| crystal | space group | system | functional | remark | effective mass of electrons [m0] |
|---|---|---|---|---|---|
| La3 N3 O4 Ti2 | I-4m2 | - | r2SCAN | - | 0.48 |
| ordered Ge0.3Si0.7 | R3m | - | r2SCAN | - | 0.26 |
| Cd1 Mn1 O6 Ti2 | R3 | - | r2SCAN | - | 2.27 |
| Hf1 O8 Si1 Zr2 | C222 | - | PBEsol | - | 0.87 |
| Hf1 O8 Ti2 Zr1 | P-1 | biaxial ε∥ = +2%, (001) plane | PBE | doubtful | 1.12 |
| InScSi2O7 | C2 | - | PBEsol | - | 0.52 |
| Al4 As2 P1 Sb1 | Aem2 | - | PBE | doubtful | 0.28 |
| P-gold(I) bromide | - | - | LDA | - | 0.69 |
| Ga1 N3 Sc1 Y1 | C2/m | constrained to the YScAlN3 lattice | optB88-vdW | - | 0.35 |
| InCu7O4 | C2/m | - | r2SCAN | - | 0.24 |
| Al1 As1 Ga3 P3 | Cm | -1.5% uniaxial strain parallel to [010] | WC | - | 0.39 |
| Pt2 S6 Sn1 | P-31m | biaxial ε∥ = +1%, (0001) plane | rev-vdW-DF2 | - | 0.80 |
| InGa2Al2N5 | R3m | - | mBJ | - | 0.29 |
| Cd3 Hg1 S6 Zn2 | Cm | - | LAK | - | 0.18 |
| Ge1 O6 Si2 | C222 | +1% [001] uniaxial strain, lateral dimensions fixed | r2SCAN | - | 0.53 |
| GaAl6N7 | R3m | - | PBEsol | - | 0.38 |
| titanium orthosilicate | P2 | - | AM05 | - | 1.75 |
| ordered Mg0.375Zn0.625O | Pm | strained +0.75% in shear between [001] and [010] | PBE | doubtful: the differences between the cells may be largely numerical noise or rounding | 0.24 |
| Br1 I1 Sn1 | - | two-dimensional crystal, constrained to the PbBrI lattice | r2SCAN | - | 0.31 |
| Al1 La2 O6 Y1 | C2/m | constrained to the La2ScAlO6 lattice | LDA | - | 1.02 |
| Cd1 Mg1 O6 Sn2 | R3 | -1% uniaxial strain parallel to [1-100] | PBEsol | - | 0.23 |
| La3Si2N3O4 | Immm | +1.5% biaxial strain in the (001) plane | vdW-DF-cx | - | 0.51 |
| S6 Se1 Zn7 | Imm2 | biaxial ε∥ = -1.5%, (001) plane | mBJ | doubtful: the differences between the cells may be largely numerical noise or rounding | 0.26 |
| ordered Mg0.75Cd0.25O | Pm-3m | - | PBE | - | 0.25 |